Q: What does HSE06 hybrid DFT give for the Ta interstitial in c-silicon (charge 0, spin 1/2, about C3v symmetry, nucleus: Si with 4 Si at 2.32 to 2.48 Å and 1 Ta at 2.46 Å, 2.46 Å from the atom with the most spin, mean of 3 alike) (remark: sensitive to the k-mesh; the isotropic part lacks core polarization)?
A: The smallest-magnitude principal value of the ²⁹Si hyperfine tensor is 5.87 MHz, the ²⁹Si hyperfine parameter A2 (principal values ordered by magnitude) is 6.66 MHz and the ²⁹Si principal hyperfine coupling constant of largest magnitude is 7.20 MHz.

Task: estimate the HSE06 hybrid DFT result for an O-on-C substitution neighboring the C vacancy in 4H-silicon carbide [P63mc, no. 186] (4H polytype, charge -1, spin 1/2, on the hexagonal site of C and the quasi-cubic site of C, about Cs symmetry, nucleus: Si with 3 C at 1.90 to 1.97 Å and 1 Si at 2.42 Å, 2.42 Å from the atom with the most spin, mean of 2 alike) (remark: the isotropic part lacks core polarization).
Answer: smallest-magnitude principal value of the ²⁹Si hyperfine tensor -80.6 MHz, ²⁹Si hyperfine parameter A2 (principal values ordered by magnitude) -86.0 MHz and ²⁹Si principal hyperfine coupling constant of largest magnitude -114 MHz

Q: What does HSE06 hybrid DFT give for a C-on-N substitution neighboring the N vacancy in beta-silicon nitride (charge -1, spin 1/2, on the N site with 3 Si at a mean 1.73 Å and the N site with 3 Si at a mean 1.74 Å, about Cs symmetry, nucleus: Si with 3 N at 1.75 to 1.77 Å, with the most spin) (remark: the isotropic part lacks core polarization)?
A: The smallest-magnitude principal value of the ²⁹Si hyperfine tensor is -817 MHz, the ²⁹Si hyperfine parameter A2 (principal values ordered by magnitude) is -819 MHz and the ²⁹Si principal hyperfine coupling constant of largest magnitude is -959 MHz.

Q: What does HSE06 hybrid DFT give for Cu on Si's site in Si2N2O [Cmc21] (charge +1, spin 2, about C1 symmetry, nucleus: Si with 1 O at 1.61 Å and 3 N at 1.70 to 1.76 Å, 3.0 Å from the atom with the most spin) (remark: the isotropic part lacks core polarization)?
A: The smallest-magnitude principal value of the ²⁹Si hyperfine tensor is 7.53 MHz, the ²⁹Si hyperfine parameter A2 (principal values ordered by magnitude) is 7.86 MHz and the ²⁹Si principal hyperfine coupling constant of largest magnitude is 8.25 MHz.

Q: What does HSE06 hybrid DFT give for the O vacancy neighboring the O vacancy in quartz (silicon dioxide) [P3221, no. 154] (charge +1, spin 1/2, about C1 symmetry, nucleus: Si with 2 O at 1.64 Å and 1 Si at 2.41 Å, with the most spin) (remark: this charge is never the stable one; the isotropic part lacks core polarization)?
A: The smallest-magnitude principal value of the ²⁹Si hyperfine tensor is -643 MHz, the ²⁹Si hyperfine parameter A2 (principal values ordered by magnitude) is -649 MHz and the ²⁹Si principal hyperfine coupling constant of largest magnitude is -839 MHz.

Task: estimate the HSE06 hybrid DFT result for a vacancy of Ge next to a vacancy of Si in zinc-blende SiGe [F-43m] (an ordered alloy, charge -2, spin 1, about Cs symmetry, nucleus: Si with 4 Ge at 2.40 to 2.44 Å, 4.33 Å from the atom with the most spin, mean of 4 alike) (remark: the isotropic part lacks core polarization).
Answer: smallest-magnitude principal value of the ²⁹Si hyperfine tensor -13.0 MHz, ²⁹Si hyperfine parameter A2 (principal values ordered by magnitude) -13.8 MHz and ²⁹Si principal hyperfine coupling constant of largest magnitude -22.8 MHz